DFT results

C in Fd-3m, Al on C's site next to S on C's site, charge -1, atom: Al with 3 C at 1.74 to 1.75 Å and 1 S at 1.99 Å, part of the defect; HSE06 ΔSCF on r2SCAN geometries (remark: such values missed their lab check, which had only other elements; one k-point can split like atoms by about 0.3 eV); Al 2p core-level shift with respect to Al_C in the -1 charge state: 0.62 eV
overlayer of Al2O3 on (001)-oriented In0.5Ga0.5As terminated by arsenic atoms, Al atom (bonded to 2 O at 1.70 to 1.85 Å and 2 As at 2.43 to 2.52 Å; 2.1 Å from the defect's centre; 0.9 Å into the amorphous Al2O3 from the interface) at an O vacancy (charge 0; 1.0 Å into the amorphous Al2O3 from the interface) in a stack; HSE06 ΔSCF (remark: atoms' shifts narrowly missed their lab check; one small model of the interface; the alloy is an ordered stand-in; includes a wider rearrangement of the stack; the frozen core made Al's shifts 12% off in test molecules); Al 2p CLS vs. mean BE inside defect-free a-Al2O3: -1.67 eV
amorphous Al2O3 sandwiched between two Mo(110) electrodes, Al atom (bonded to 3 O at 1.79 to 1.91 Å and 2 Mo at 2.66 to 2.97 Å; 2.3 Å into the amorphous Al2O3 from the electrode's outer plane) in a stack; PBEsol ΔSCF on r2SCAN geometries (remark: atoms' shifts narrowly missed their lab check; one small model of the interface; the stack has a lower, rebuilt form; the shift's zero is unsure by a few tenths of an eV; the frozen core made Al's shifts 12% off in test molecules); ΔBE(Al 2p) vs. the mean in amorphous Al2O3 at 3–5.5 Å from the metal: -1.49 eV; initial-state Al 2p CLS relative to the average line 3 to 5.5 Å into the amorphous Al2O3 from the metal: -0.38 eV; electronic relaxation contribution to the Al 2p BE shift vs. the average over aluminum atoms 3 to 5.5 Å from the metal in amorphous Al2O3: -1.11 eV
Al2O3-on-GaN heterostructure with (0001) substrate orientation, Al atom (bonded to 4 O at 1.73 to 1.82 Å; 3.2 Å from the defect's centre; 1.6 Å into the amorphous Al2O3 from the interface at the Ga face (0001) of GaN) at an O vacancy with added H (charge +3; 2.7 Å into the amorphous Al2O3 from the interface at the Ga face (0001) of GaN) in a stack; PBEsol ΔSCF on HSE06 geometries (remark: atoms' shifts narrowly missed their lab check; one small model of the interface; the glass has partly ordered; includes a wider rearrangement of the stack; atoms move off their sites; the passivant doesn't stay bonded at the defect; the frozen core made Al's shifts 12% off in test molecules); Al 2p binding energy shift with respect to the same atom without the defect: 0.75 eV; initial-state Al 2p binding energy shift relative to the same atom in the defect-free structure: 0.81 eV; screening part of the defect-induced Al 2p core-level shift (same atom, with vs. without the defect): -0.06 eV